Computed values

optB88-vdW//rev-vdW-DF2 predicts that the process that consumes Mo(C6H6)2(g) and 2 SiH2I2(g) to deposit MoSi2(s) and evolve C6H6(g), 3 C2H2(g) and 4 HI(g) (remark: this method missed its lab check, putting depositions too far uphill) has an E_elec(products) − E_elec(reactants) of 6.79 eV, a free energy of reaction, ΔGr, at 200 °C and a partial pressure of 1 bar for each gas of 2.82 eV, a free energy of reaction, ΔGr, at 300 °C and a partial pressure of 1 bar for each gas of 2.08 eV and a free energy of reaction, ΔGr, at 400 °C and a partial pressure of 1 bar for each gas of 1.34 eV. rev-vdW-DF2 predicts that HCOOH on Ru(10-15) with 2.2 TMM nm⁻² preadsorbed (1.35 nm² cell, tmm: trimethylenemethane) (remark: this method missed its lab check on clean surfaces; the layer rearranges into a lower form than its reference; an adsorbed state may be short-lived; the search may have missed a lower arrangement of the layer) has an adsorption energy E_ads (negative = bound) of -1.28 eV and an adsorption energy difference from the bare surface (positive if weaker) of 0.03 eV. PBEsol on r²SCAN geometries gives Pd on Ni's site in NiSi2 (space group Fm-3m) (rich limits set by the pure elements or spontaneous vacancies, ignoring other compounds) (remark: not checked against measurements) a heat of solution of bulk palladium at the Ni-rich limit of 0.72 eV and a heat of solution of bulk palladium at the Si-rich limit of -0.63 eV. RPBE//rev-vdW-DF2 gives the reaction Ir(hfac)(CO)2* → Ir(CO)2* + hfac* on Ir(111) precovered with 5.6 CO per nm² (1.61 nm² cell, hfac: hexafluoroacetylacetonate) (remark: DFT didn't follow the whole path) an apparent activation energy relative to the gas-phase reactant of 3.11 eV. optB88-vdW//rev-vdW-DF2 gives the reaction Mo(CH2CHCH2)Cp(CO)2* → Mo(CH2CHCH2)(CO)2* + (Cp)* on Mo(110) precovered with 11.4 O per nm² (periodic surface cell of 1.75 square nanometres) (remark: the same calculation in rev-vdW-DF2 missed its lab check on clean surfaces' barriers; the layer rearranges into a higher form than its reference, and a lower one may exist; the layer has a lower arrangement that the search missed; a lower path may have been missed; only an estimate, as no saddle converged; DFT didn't follow the whole path) a forward barrier Ea,fwd, referenced to the adsorbed reactant of 3.11 eV. r²SCAN predicts that an O atom (bonded to 1 Ga and 3 Zn; 3.15 Å from the defect) at interstitial H (charge +1; as a hydroxyl; nearest metals In at 2.7 Å, In at 2.8 Å, Zn at 2.8 Å, Zn at 2.8 Å and Ga at 3.1 Å) in amorphous In-Ga-Zn-O (In:Ga:Zn = 2:1:3) (remark: not checked against measurements; a learned potential made the glass; includes a lasting rearrangement of the glass; without the cell's charged background, about 0.2 eV higher per unit of positive charge; with the core hole its sign may differ) has an initial-state O 1s core-level binding energy shift relative to the O average in the defect-free film of -0.10 eV and an initial-state O 1s core-level binding energy shift relative to the same atom in the defect-free structure of -0.28 eV. r²SCAN predicts that an In atom (bonded to 5 O at 2.10 to 2.25 Å) in In-Zn-O in the amorphous phase (In:Zn at. ratio 1:2) (undefected host, quenched structure no. 4) (remark: such values missed their lab check, which had only other elements; a learned potential made the glass) has an indium-115 quadrupolar coupling C_Q of 100 MHz and a η (EFG) of 0.81. a mean-field microkinetic model on optB88-vdW//rev-vdW-DF2 (worse than guessing on published processes) predicts that thermal ALD of Mo2N on Mo/N-terminated β-Mo2N(001) from Mo(N(CH3)2)4, then (CH3)3CNH2 (doses: 10 Pa for 2 s then 100 Pa for 10 s, with 5 s purges) (remark: this model missed its lab check; the model lacks some of a nitride's states, so a lack of growth may be false; the model has no sink for the precursor's carbon, so any that stays limits growth; saturation is unsure, as dense layers rebuild the surface; no growth of Mo2N, with solid C favoured; that may be false, as this functional puts deposition too far uphill) has a net growth per cycle (GPC) of Mo at 400 °C of 0.00 atoms/nm² and a net growth per cycle (GPC) of N at 400 °C of 0.00 atoms/nm².